Calculated properties

compound & space group & system & theory & remark & result \\
\hline
ordered Hf0.5Ti0.5VMo4 & Pmm2 & - & GGA-PBEsol & - & density of electronic states g(E) within roughly 0.4 eV on either side of the Fermi level 1.001 states/eV per atom; energy relative to the composition-weighted average of TiV3Mo8 and Hf3TiMo8 in their P-4m2 forms 3.683 meV per atom \\
Zn4Al3 & P6_3/m & - & HSEsol & - & density of electronic states g(E) within roughly 0.4 eV on either side of the Fermi level 0.299 states/eV per atom \\
Ta4ZnC2P & P-6m2 & In substituting for Zn, 1 in 4 & r²SCAN & - & density of electronic states g(E) within roughly 0.4 eV on either side of the Fermi level 0.318 states/eV per atom \\
HfTe3 & P2_1/m & - & rev-vdW-DF2 & - & density of electronic states g(E) within roughly 0.4 eV on either side of the Fermi level 0.326 states/eV per atom \\
Zr5TiZn6 & Cmmm & - & HSE12 & - & density of electronic states g(E) within roughly 0.4 eV on either side of the Fermi level 0.272 states/eV per atom \\
Ti4C3O & Pm-3m & - & GGA-PBEsol & - & density of electronic states g(E) within roughly 0.4 eV on either side of the Fermi level 0.325 states/eV per atom; G_VRH 198.9 GPa; E_VRH 477.9 GPa; energy relative to the composition-weighted average of TiC and TiO in their Fm-3m forms -106.5 meV per atom; ν_VRH 0.201; longitudinal wave speed cL in a polycrystal 10.13 km s⁻¹ \\
Fe14CoPt & Pm-3m & neutral Co-on-Fe antisite (site 1 of 3), 32-atom cell & r²SCAN & - & density of electronic states g(E) within roughly 0.4 eV on either side of the Fermi level 0.538 states/eV per atom; DOS spin polarization near EF -50.26 %; net spin magnetization integrated over the cell 79.23 μB; maximum atom-resolved spin moment 2.924 μB \\
Ag6InGa8 & R-3 & - & BEEF-vdW & doubtful & density of electronic states g(E) within roughly 0.4 eV on either side of the Fermi level 0.281 states/eV per atom \\
L12 Ni3Ge & - & Sb at the Ni position, dopant: Sb, 8.33% & DFT-LDA & - & density of electronic states g(E) within roughly 0.4 eV on either side of the Fermi level 0.723 states/eV per atom \\
Nb7ReRh8 & C2/m & far pair & r²SCAN & - & density of electronic states g(E) within roughly 0.4 eV on either side of the Fermi level 0.726 states/eV per atom \\
TiAl7 & Fm-3m & neutral Al antisite on the Ti site, calculated in a cell of 32 atoms & HSE & - & density of electronic states g(E) within roughly 0.4 eV on either side of the Fermi level 0.461 states/eV per atom \\
Ca3YAl8 & P3m1 & - & HSE & - & density of electronic states g(E) within roughly 0.4 eV on either side of the Fermi level 0.438 states/eV per atom \\